At the LAK on r2SCAN geometries level, an O atom (bonded to 2 In and 1 Ga; 2.90 Å from the defect) at interstitial H (charge -1; as H on metal; nearest metals In at 1.8 Å, In at 2.0 Å, Ga at 3.0 Å, Ga at 3.0 Å and In at 3.1 Å) in a-InGaZnO₄ (remark: such values missed their lab check; a learned potential made the glass; usually not the lowest form at this charge; includes a lasting rearrangement of the glass) shows a quadrupole coupling C_Q of ¹⁷O of 4.60 MHz. According to r2SCAN+rVV10, an N atom (in C8H18MoN2; bonded to C and Mo; one of 2 alike) of the adsorbed product of the step O-H* + O-Mo(NtBu)2(NMe2)* → (O)2Mo(NtBu)2* + HNMe2 (earlier: Mo(NtBu)2(NMe2)2 binds at O-H and loses NMe2 as HNMe2) on a-SiO₂ functionalized with OH at 4.1 groups/nm² (coverage 0.69 per nm²) (remark: one small patch, and a learned potential made the glass; the surface is metastable, as it has a lower form; the product may have lower forms) has a bond length N-C of 1.45 Å, a bond length N-Mo of 1.74 Å and a height above the adsorbate-free surface's top heavy atom of -0.5 Å. According to r2SCAN+rVV10, a 6-atom Mo cluster on Ru(0001) (unreacted with the surface) (remark: this method missed its lab check) has an energy of the heaped or upright form less the flat-lying form of 1.22 eV. At the r2SCAN+rVV10 level, a surface O atom (bonded to 2 Hf, and to Hf of the adsorbate; accepting an H bond from O; 0.7 Å below the adsorbate-free surface's top heavy atom) beside reacted HfCl4 (split into Cl3Hf (on Hf and O) and Cl (on Hf)) on hydroxylated monoclinic HfO2(-111), with 2.3 terminal OH and 2.3 bridging OH per nm² (coverage 0.76 per nm²) (remark: other products may be lower) shows a shortest bond length O-Hf of 2.11 Å, a longest bond length O-Hf of 2.21 Å, a bond length O-Hf (to the adsorbate) of 2.00 Å and a hydrogen-bond length from H to its acceptor (accepted from O) of 1.66 Å.